monoclinic ZrO2 (space group P21/c), Al on Zr's site next to F on O's site, charge 0, on the O site with 3 Zr at 2.05 to 2.16 Å, atom: Zr with 6 O at 2.04 to 2.25 Å and 1 F at 2.20 Å, 2.2 Å from the defect | DFT (r2SCAN) | Bader charge of Zr (ground state): 2.67 e | change in the Bader charge of Zr (from the perfect crystal): 0.01 e